Computed values

| Formula | Symmetry | System | Functional | Result |
|---|---|---|---|---|
| monoclinic Bi₆S₂Te₇ | C2/m, monoclinic | -4.5% biaxial strain in the (100) plane | GFN1-xTB (tight binding) | strain energy 5.469 meV per atom; mean biaxial stress (tension positive) 0.025 GPa |
| TiZnAl | P63/mmc | +1% uniaxial strain along [1-100] | MACE-MPA-0 (machine-learned potential) | strain energy 1.023 meV per atom; applied uniaxial stress (σ > 0 for tension) 2.105 GPa |
| chalcopyrite CuInTe₂ | - | -1.5% uniaxial strain along [001] | DFT (r2SCAN) | strain energy 0.818 meV per atom; applied uniaxial stress (σ > 0 for tension) -0.557 GPa |
| PtS | P42/mmc | -1.5% biaxial strain in the (001) plane | PET-OMAD-S (machine-learned potential) | strain energy 3.507 meV per atom; mean biaxial stress (tension positive) -2.010 GPa |